At the r2SCAN+rVV10 level, an inhibitor layer of p-toluidine (bound by toluidine → C7H8N* + ½ H2) on bare tungsten(110) (cell footprint 1.48 nm²) (remark: this method missed its lab check on layers' densities and losses) shows a stepwise reaction energy per added molecule for a coverage increase from 0 to 0.7 molecules/nm² of -3.60 eV, a stepwise reaction energy per added molecule for a coverage increase from 0.7 to 1.3 molecules/nm² of -3.49 eV, a stepwise reaction energy per added molecule for a coverage increase from 1.3 to 2 molecules/nm² of -2.05 eV and a stepwise reaction energy per added molecule for a coverage increase from 2 to 2.7 molecules/nm² of 0.97 eV.
According to HSE06, silver at an interstitial site in rutile TiO2 in P4_2/mnm (remark: a further charge may be stable; a lower state may be missing; this method missed its lab check) has a highest stable charge q of 3 e and a lowest stable charge state q of 0.00 e.
At the RPBE level, a lone Rh adatom at a square-microfaceted A step on Ru(0001) (remark: the same calculation in r2SCAN+rVV10 missed its lab check on barriers) shows an Ea for hopping on the upper terrace of 0.467 eV, a migration barrier along the step bottom, by hopping of 0.830 eV, a step-down diffusion barrier via the hopping mechanism, relative to the upper-edge site of 0.764 eV, an Ehrlich–Schwoebel barrier for hopping (step-descent saddle energy minus terrace saddle energy) of 0.327 eV, a step-down diffusion barrier via atomic exchange, relative to the upper-edge site of 0.693 eV and an EES (exchange), descent saddle relative to terrace saddle of 0.256 eV.
According to PBE0-D3(BJ), the gas-phase reaction WOCl4(NH2Me) → WOCl4 + MeNH2 has a W-N internuclear distance to the outgoing ligand in the undissociated reactant of 2.428 angstrom, a Wiberg-Mayer bond order to the leaving group (total) of 0.26, a relaxed bond stiffness (inverse compliance) of the bond being cleaved of 82 N/m, an atoms-in-molecules (AIM) charge on the leaving ligand in the reactant of 0.10 e and a vertical electronic dissociation energy (unrelaxed fragments) of 132 kJ/mol.
At the PBEsol level, the noncentrosymmetric orthorhombic Pca2₁ polymorph of HfO2 ((001)-oriented film, -1% biaxial strain) (remark: not checked against measurements) shows a mean static relative permittivity at constant strain of 21.4, a static relative permittivity εr along the film normal at constant strain of 21.6, an orientationally averaged ε∞ of 5.14, a long-axis (a) static dielectric constant, strain-clamped of 19.2, a strain-clamped static dielectric constant εbb of 23.4 and an εcc(0) at fixed strain, c being the polar axis of 21.6.
At the scalar-relativistic r2SCAN level, an isolated pair of neutral Ne and Kr atoms (lowest electronic state found) shows an E_HOMO at R = 1.6 Å of -5.43 eV, an E_HOMO at R = 1.8 Å of -6.92 eV, an E_HOMO at R = 2 Å of -8.02 eV, an E_HOMO at R = 2.2 Å of -8.72 eV, an E_HOMO at R = 2.4 Å of -9.14 eV and an E_HOMO at R = 2.6 Å of -9.38 eV.
At the PBEsol on rescaled r2SCAN geometries level, the Ti–Ti solute pair (both atoms on Al lattice sites) in NiAl in Pm-3m (CsCl-type structure, 108-site supercell, pair separation 2.95 Å, lattice-site separation 2.86 Å, 4 shared host neighbors) (remark: not checked against measurements) shows an Eb (positive if bound) of -0.183 eV.
According to r2SCAN-D4//ωB97X-D3(BJ), the gas-phase dissociative ionization e⁻ + HfF4(AsH3) → HfF3(AsH3) + F⁺ + 2 e⁻ (remark: not checked against measurements) has a 0 K thermochemical threshold energy of 24.45 eV.
At the harmonic transition-state theory on optB88-vdW//rev-vdW-DF2 level, the reaction MoO2(NH)Br* + H* → MoO2(NH)* + HBr* on Mo/N-terminated β-Mo2N(001) (remark: the same calculation in rev-vdW-DF2 missed its lab check on barriers; only an estimate, as no saddle converged) shows a log10 of the site-normalized backward rate constant in s⁻¹ at unit coverages, 300 °C of 7.2.
According to scalar-relativistic PBE0, an isolated system of one neutral nitrogen atom and one neutral silver atom (pair energy minus the sum of the isolated-atom energies, lowest state found) (remark: not checked against measurements) has a two-body interaction energy at 0.15 Å separation of 10778.5 eV, a two-body interaction energy at 0.2 Å separation of 6306.4 eV, a two-body interaction energy at 0.25 Å separation of 3936.5 eV, a two-body interaction energy at 0.3 Å separation of 2570.0 eV, a two-body interaction energy at 0.35 Å separation of 1754.4 eV and a two-body interaction energy at 0.4 Å separation of 1248.1 eV.
According to B2GP-PLYP-D3(BJ)//ωB97X-D3(BJ), dissociative electron capture by gaseous TaCl2 to give TaCl⁻ and atomic chlorine (remark: not checked against measurements; includes a large, rough spin-orbit shift; a ground state's spin is unsure) has a 0 K thermochemical threshold energy of 3.99 eV.
At the r2SCAN+rVV10 level, indium-doped wurtzite GaN (41.7% of cation sites) (fully relaxed, one Ga28In20N48 SQS, lowest unconstrained polarization switching pathway found for 48 f.u.) (remark: not checked against measurements) shows a barrier height for polarization switching of 109.6 meV per formula unit.
At the RPBE on rescaled rev-vdW-DF2 geometries level, Si-terminated tetragonal MoSi2(112) with one Mo atom 5.0 Å below the surface replaced by N (N moves off-site on relaxation) (remark: the same calculation in rev-vdW-DF2 missed its lab check on pure metals) shows an E_form(N_Mo) with respect to NH3(g) − 3/2 H2(g) and solid Mo of 5.32 eV.
According to r²SCAN, a magnesium-for-aluminum substitution in ScAl7N8 in Cm (atomically ordered alloy, substitution at the 2a Wyckoff site, 4 neighbouring N atoms, average site–N distance 1.91 Å) has an unpaired electron number in the q = 0 state of 1 and an unpaired electron number in the q = -1 state of 0.0.
At the scalar-relativistic r2SCAN level, an isolated system of one neutral krypton atom and one neutral rhodium atom (spin treatment: unrestricted, state: lowest found) shows a ⟨S²⟩ value at R = 1.3 Å of 0.75, a ⟨S²⟩ value at R = 1.4 Å of 0.75, a ⟨S²⟩ value at R = 1.5 Å of 0.76, a ⟨S²⟩ value at R = 1.6 Å of 0.76, a ⟨S²⟩ value at R = 1.8 Å of 0.75 and a ⟨S²⟩ value at R = 2 Å of 0.76.
At the rev-vdW-DF2 level, the reaction AlCpI2* → AlI2* + (Cp)* on Al-terminated θ-CuAl2(001) (remark: this method puts whole depositions too far uphill; an adsorbate has partly split) shows a ΔE_rxn (species adsorbed separately) of -0.05 eV.